{"compound": "ordered In₀.₃₇₅Ga₀.₆₂₅Se₀.₅S₀.₅", "space_group": "P1", "system": "neutral Se vacancy (site 1 of 4), 32-atom cell, from the pure elements", "method": "optB88-vdW", "remark": "doubtful: it includes the strain energy of another functional's geometry", "formation energy E_f [eV]": 1.69}
{"compound": "intermetallic TaRu₂Pt", "space_group": "P4/mmm", "system": "neutral Pt vacancy, 32-atom cell, from the pure elements", "method": "PBEsol", "formation energy E_f [eV]": 4.14}
{"compound": "ordered AlP₀.₂Sb₀.₈", "space_group": "I4̄", "system": "neutral Al vacancy (next to 4 Sb), 40-atom cell, from the pure elements", "method": "PBEsol", "remark": "doubtful", "formation energy E_f [eV]": 2.53}
{"compound": "barium lead tin oxide (Ba₄PbSn₃O₁₂)", "space_group": "Im3̄m", "system": "neutral Sn vacancy, 40-atom cell, from the pure elements", "method": "MS0", "remark": "doubtful: it includes the strain energy of another functional's geometry", "formation energy E_f [eV]": 11.26}
{"compound": "intermetallic In₄Sn₅", "space_group": "I4/mmm", "system": "neutral Sn vacancy (next to 8 In and 4 Sn), 27-atom cell, In-rich", "method": "BEEF-vdW", "remark": "doubtful: it includes the strain energy of another functional's geometry", "formation energy E_f [eV]": 0.20}
{"compound": "Hf4Mn", "space_group": "I4/m", "system": "neutral Hf vacancy, 25-atom cell, Hf-rich", "method": "MACE-MPA-0 (machine-learned potential)", "formation energy E_f [eV]": 2.43}
{"compound": "Rb₃NbSeTe₃", "space_group": "R3m", "system": "neutral Se antisite on the Te site, 32-atom cell, from the pure elements", "method": "PET-OMat-S (machine-learned potential)", "formation energy E_f [eV]": -0.57}
{"compound": "Al4CN2O", "space_group": "I-42m", "system": "neutral C vacancy, 40-atom cell, from the pure elements", "method": "PBEsol", "formation energy E_f [eV]": 3.65}
{"compound": "Ge₄Si₃", "space_group": "I4̄m2", "system": "neutral Si vacancy (site 3 of 3), 28-atom cell, Si-rich", "method": "r2SCAN", "formation energy E_f [eV]": 2.89}
{"compound": "Mo2Si", "space_group": "I4/mcm", "system": "neutral O interstitial, 24-atom cell, Si-rich", "method": "vdW-DF2", "remark": "doubtful: it includes the strain energy of another functional's geometry", "formation energy E_f [eV]": 0.47}
{"compound": "Ta3Mo", "space_group": "Fm-3m", "system": "neutral Mo vacancy, 32-atom cell, Ta-rich", "method": "r²SCAN+rVV10", "remark": "doubtful: it includes the strain energy of another functional's geometry", "formation energy E_f [eV]": 3.76}
{"compound": "Fe5Co4Ni", "space_group": "P4/m", "system": "neutral Fe vacancy (next to 8 Co), 30-atom cell, from the pure elements", "method": "PET-OMat-S (machine-learned potential)", "formation energy E_f [eV]": 1.71}
{"compound": "Rb₂Ag₂ZrSe₂Te₂", "space_group": "C2", "system": "neutral Se self-interstitial, 36-atom cell, from the pure elements", "method": "PET-OMat-S (machine-learned potential)", "formation energy E_f [eV]": 0.40}
{"compound": "TiNbCAs", "space_group": "P3̄m1", "system": "neutral C antisite on the As site, 32-atom cell, from the pure elements", "method": "r²SCAN+rVV10", "formation energy E_f [eV]": 2.58}
{"compound": "Sc3Co2In4", "space_group": "P-6", "system": "neutral Sc-on-In antisite (10-fold site), 27-atom cell, from the pure elements", "method": "HSE06", "remark": "doubtful: it includes the strain energy of another functional's geometry", "formation energy E_f [eV]": -0.03}
{"compound": "cesium potassium indium bromide (Cs₂KInBr₄)", "space_group": "P2/m", "system": "neutral K self-interstitial, 32-atom cell, from the pure elements", "method": "MS-PBEl", "remark": "doubtful: it includes the strain energy of another functional's geometry", "formation energy E_f [eV]": 1.18}
{"compound": "intermetallic ScHf₃Zn₈", "space_group": "P3m1", "system": "neutral C interstitial, 36-atom cell, from the pure elements", "method": "PBEsol", "formation energy E_f [eV]": 1.08}
{"compound": "silver copper tin antimonide (Ag₁₁CuSn₃Sb)", "space_group": "Pmm2", "system": "neutral Sn vacancy (next to 12 Ag), 32-atom cell, from the pure elements", "method": "rev-vdW-DF2", "remark": "doubtful: it includes the strain energy of another functional's geometry", "formation energy E_f [eV]": 1.33}
{"compound": "In4P3As", "space_group": "Pm", "system": "neutral In vacancy (site 8 of 8), 32-atom cell, from the pure elements", "method": "SevenNet-l3i5 (machine-learned potential)", "formation energy E_f [eV]": 2.47}
{"compound": "ordered Mg₀.₁₂₅Cd₀.₇₅Hg₀.₁₂₅Te", "space_group": "P1", "system": "neutral Hg self-interstitial, 32-atom cell, from the pure elements", "method": "optB86b-vdW", "remark": "doubtful: it includes the strain energy of another functional's geometry", "formation energy E_f [eV]": 1.10}
{"compound": "ordered Si₀.₅Ge₀.₁₂₅Sn₀.₃₇₅", "space_group": "Cmm2", "system": "neutral Si vacancy (next to 1 Ge, 2 Si and 1 Sn), 32-atom cell, from the pure elements", "method": "rev-vdW-DF2", "remark": "doubtful: it includes the strain energy of another functional's geometry", "formation energy E_f [eV]": 0.70}
{"compound": "Pb₂GeBr₆", "space_group": "P3̄1m", "system": "neutral Ar interstitial, 27-atom cell, from the pure elements", "method": "r²SCAN+rVV10", "formation energy E_f [eV]": 0.87}
{"compound": "barium hafnium arsenide (BaHfAs₂)", "space_group": "P6₃/mmc", "system": "neutral Hf self-interstitial, 32-atom cell, from the pure elements", "method": "WC", "remark": "doubtful: it includes the strain energy of another functional's geometry", "formation energy E_f [eV]": 1.38}
{"compound": "Pb₆SSe₄Te", "space_group": "P1", "system": "neutral Se vacancy (site 2 of 4), 36-atom cell, from the pure elements", "method": "MACE-MPA-0 (machine-learned potential)", "formation energy E_f [eV]": 1.94}
{"compound": "zirconium palladium antimonide (ZrPd₉Sb₂)", "space_group": "P4/mmm", "system": "neutral Pd vacancy (site 1 of 4), 24-atom cell, from the pure elements", "method": "PBEsol", "formation energy E_f [eV]": 2.25}
{"compound": "Sb₆S₄Te₅", "system": "neutral Sb vacancy (site 5 of 6) in a sheet, 30-atom cell, from the pure elements", "method": "r2SCAN", "formation energy E_f [eV]": 1.13}
{"compound": "intermetallic Y₃PtNi₈", "space_group": "Cm", "system": "neutral Y vacancy (next to 12 Ni, 1 Pt and 3 Y), 36-atom cell, from the pure elements", "method": "HSE06", "remark": "doubtful: it includes the strain energy of another functional's geometry", "formation energy E_f [eV]": 2.87}
{"compound": "Zr₄CO", "space_group": "Pnc2", "system": "neutral Zr self-interstitial, 24-atom cell, from the pure elements", "method": "HSE06", "remark": "doubtful: it includes the strain energy of another functional's geometry", "formation energy E_f [eV]": 5.33}
{"compound": "YSc2Al3N6", "space_group": "P-3m1", "system": "neutral Al-on-Y antisite, 48-atom cell, from the pure elements", "method": "r2SCAN", "formation energy E_f [eV]": 1.05}
{"compound": "B-type lutetium oxide", "system": "neutral Lu self-interstitial, 30-atom cell, Lu-rich", "method": "r²SCAN+SOC", "remark": "doubtful: it includes the strain energy of another functional's geometry", "formation energy E_f [eV]": 6.51}
{"compound": "Mg3Cu8Zn", "space_group": "Cm", "system": "neutral Zn-on-Cu antisite (site 2 of 6), 36-atom cell, from the pure elements", "method": "r²SCAN+D3(BJ)", "remark": "doubtful: it includes the strain energy of another functional's geometry", "formation energy E_f [eV]": -0.28}
{"compound": "ZnPSeS₂", "system": "neutral Se antisite on the S site in a sheet, 30-atom cell, from the pure elements", "method": "PBEsol", "formation energy E_f [eV]": 0.31}